crystal & symmetry & system & functional & remark & result \\
\hline
HfMo6P4 & P-6m2 & at 3 GPa & HSEsol & - & density of states within about 0.4 eV of the Fermi level 0.459 states/eV per atom \\
Co$_{5}$CrTi$_{6}$ & Cmmm & - & MACE-MPA-0 (machine-learned potential) & - & volume 13.2 Å³/atom \\
TiZr$_{3}$O$_{8}$ & I$\bar{4}$2m & - & PBEsol & - & calculated band gap 3.38 eV \\
Zr3Bi2Sb & Cmcm & - & PBEsol & - & bulk modulus 99 GPa \\
Pd5Ag & C2/m & +2% biaxial strain in the (001) plane & r²SCAN & - & lattice constant a 4.931 Å; lattice constant b 8.507 Å; lattice constant c 4.776 Å; density 11.35 g/cm³; mean distance to the nearest neighbour 2.759 Å; shortest distance from Pd to its first shell of neighbours 2.758 Å \\
In3GaTeSe3 & Pm & Pm order with 39% unlike pairs & r2SCAN+D3(BJ) & doubtful: it includes the strain energy of another functional's geometry & energy of formation -0.57 eV/atom \\
Al$_{6}$N$_{5}$Sb & R3 & - & vdW-DF2 & without LO-TO splitting & top optical phonon 625 cm-1 \\
MoWO$_{6}$ & R3m & - & r2SCAN0 & - & calculated band gap 4.33 eV \\